DFT results

1. monolayer HfSe2 on a polar monolayer of CuInP2Se6, √3×√3 on 1×1 cells, rotated by 30°, the polar layer strained to fit, the polar layer's dipole away from HfSe2, which lies on its side without the Cu: optB86b-vdW (remark: not checked against measurements; sensitive to the choice of valence shells) interlayer binding energy 21.72 meV/Å², interlayer spacing between the facing atomic planes 3.090 Å
2. parallel bilayer of CdI2-type ZnCl2 sliding from AbC AbC to AbC BcA stacking, sites lettered from the bottom, anions in capitals: optB86b-vdW (remark: not checked against measurements; this method probably binds layers somewhat too strongly) interlayer binding energy (in AbC AbC stacking) 16.97 meV/Å², sliding barrier (out of AbC AbC stacking) 10.52 meV per unit cell, sliding barrier per area (out of AbC AbC stacking) 0.969 meV/Å², sliding barrier (out of AbC BcA stacking) 9.40 meV per unit cell
3. bilayer of GaSe-type In2SSe (S-In-In-Se from the bottom) sliding from AbbA BaaB to AbbA CbbC stacking, sites lettered from the bottom, anions in capitals: optB86b-vdW (remark: not checked against measurements; sensitive to the choice of valence shells) interlayer binding energy (in AbbA CbbC stacking) 19.01 meV/Å², sliding barrier (out of AbbA CbbC stacking) 21.83 meV per unit cell, sliding barrier per area (out of AbbA CbbC stacking) 1.620 meV/Å², sliding barrier (out of AbbA BaaB stacking) 16.37 meV per unit cell, peak interlayer shear stress (out of AbbA CbbC stacking) 361 MPa
4. parallel bilayer of CdI2-type ZnBr2 on SnS2 sliding from AbC AbC to AbC BcA stacking, sites lettered from the bottom, anions in capitals, strained to a common lattice: optB86b-vdW (remark: not checked against measurements; sensitive to the choice of valence shells) interlayer binding energy (in AbC AbC stacking) 18.20 meV/Å², sliding barrier (out of AbC AbC stacking) 16.38 meV per unit cell, sliding barrier per area (out of AbC AbC stacking) 1.386 meV/Å², sliding barrier (out of AbC BcA stacking) 10.11 meV per unit cell, peak interlayer shear stress (out of AbC AbC stacking) 300 MPa